DFT results

According to r2SCAN, orthorhombic LaScO$_{3}$ has a zz component of the La electric-field-gradient tensor in its principal axis system of -12.8 ×10²¹ V/m², a lanthanum electric field gradient (EFG) asymmetry parameter of 0.01, a magnitude of the La quadrupole coupling constant of 63.6 MHz, a highest La NQR frequency of 13.6 MHz, a zz component of the Sc electric-field-gradient tensor in its principal axis system of -0.69 ×10²¹ V/m² and a scandium electric field gradient (EFG) asymmetry parameter of 0.86.

At the r2SCAN+rVV10 level, C$_{12}$H$_{8}$Br$_{2}$MnN$_{4}$ (space group Pnnm) shows a Mn 3d orbital occupancy per atom of 5.2, an occupied Mn 3d band centre relative to the VBM of -2.22 eV, a C 2p orbital occupancy per atom of 2.4, an occupied C 2p band centre relative to the VBM of -5.84 eV, a N 2p orbital occupancy per atom of 3.4 and an occupied N 2p band centre relative to the VBM of -4.63 eV.

According to r2SCAN, NbRuPd (space group Cmcm) has an average interband contribution to Im(ε) in the 800–2500 nm range of 34.

According to r2SCAN, the 193Ir Mössbauer spectrum of La$_{5}$Ir$_{2}$Ag (space group I4/mcm) has a δ$_{IS}$ (Ir, rel. to Ir metal) of 2.65 mm/s.

At the r2SCAN level, NbRhPd2 (space group I4/mmm) shows a Nb 4d orbital occupancy per atom of 4.0, an E$_{F}$-referenced center of mass of the occupied Nb 4d partial DOS of -3.06 eV, a Rh 4d orbital occupancy per atom of 8.3, an E$_{F}$-referenced center of mass of the occupied Rh 4d partial DOS of -2.58 eV, a Pd 4d orbital occupancy per atom of 9.2 and an E$_{F}$-referenced center of mass of the occupied Pd 4d partial DOS of -3.37 eV.

According to r2SCAN, Zr$_{6}$SnBi$_{2}$ (space group P-62m) has a shear modulus of 44.5 GPa, an E of 117 GPa, a Poisson's ratio ν of 0.32, a mass per unit volume of 8.43 g cm⁻³, a bulk modulus B of 107 GPa and a universal anisotropy factor A$_{U}$ of 0.09.

According to r2SCAN+rVV10, PtZr$_{6}$Br$_{15}$ (space group Im-3m) has a real relative permittivity (n² − k²) at 633 nm of 5.0 and an ε$_{2}$ at 633 nm of 4.4.

According to r2SCAN, C14 Laves phase KAg$_{2}$ has a formation enthalpy of 0.01 eV/atom.

At the r2SCAN level, TiRuRh$_{6}$ (space group P4/mmm) shows a shear modulus of 153 GPa, an E of 385 GPa, a Poisson's ratio ν of 0.26, a mass per unit volume of 11.5 g cm⁻³, a bulk modulus B of 268 GPa and a universal anisotropy factor A$_{U}$ of 0.35.

According to r2SCAN, LiCaSnN (space group I4mm) has a mean Bader atomic volume of lithium of 3.6 Å3, a mean Bader atomic volume of calcium of 13.0 Å3, a mean Bader atomic volume of tin of 34.4 Å3 and a mean Bader atomic volume of nitrogen of 18.8 Å3.

According to r2SCAN, Ca$_{3}$NiPd$_{2}$Pt$_{6}$ (space group R-3m) has a density of states at the Fermi energy including spin-orbit interaction of 0.54 per eV per atom.

According to r2SCAN, Ti4AlGe6Si (space group I-4m2) has a formation enthalpy of -0.46 eV/atom.

At the r2SCAN+U level, Rh2O3(II)-type Cr$_{2}$O$_{3}$ shows a magnetization M of 0.00 μB/atom.

According to r2SCAN, ScZr$_{2}$Cu (space group Immm) has an ω$_{p}$ of 4.20 eV, an rms band velocity at the Fermi level of 3.94 ×10⁵ m/s, a resistivity–mean free path product (ρλ) of 11.5 ×10⁻¹⁶ Ω m², a lowest Drude plasma frequency of 3.22 eV, a plasma frequency along the direction where it is highest of 4.72 eV and a resistivity scaling figure of merit ρλ for the best axis of 9.65 ×10⁻¹⁶ Ω m².

At the r2SCAN level, Ca$_{3}$SnN (space group Pm-3m) shows a zz component of the Ca electric-field-gradient tensor in its principal axis system of -8.14 ×10²¹ V/m², a calcium electric field gradient (EFG) asymmetry parameter of 0.00, a magnitude of the Ca quadrupole coupling constant of 8.03 MHz, a highest Ca NQR frequency of 1.72 MHz, a zz component of the Sn electric-field-gradient tensor in its principal axis system of 0.00 ×10²¹ V/m² and a zz component of the N electric-field-gradient tensor in its principal axis system of 0.00 ×10²¹ V/m².

According to r2SCAN+rVV10, C$_{15}$H$_{21}$N$_{2}$P (space group P-1) has an effective mass of electrons at an angle of 15° to the normal of the (100) plane of 4.2 m_0, an electron effective mass along a direction 24° from [1−1−1] of 5.2 m_0 and an electron effective mass along a direction 9° from [01−1] of 9.7 m_0.